[HISS] an O vacancy near the interface of orthorhombic HfO2(100) on amorphous SiO2, 0.6 Å into the amorphous SiO2 from interface 1, at a site bonded to 1 Hf + 1 Si (remark: one site in one model; a metastable level in HSE06; the same calculation in HSE06 missed its lab check): position of the +2/+1 level above the valence-band top of orthorhombic HfO₂ = 4.78 eV, position of the +1/0 level above the valence-band top of orthorhombic HfO₂ = 3.52 eV, position of the 0/-1 level above the valence-band top of orthorhombic HfO₂ = 6.36 eV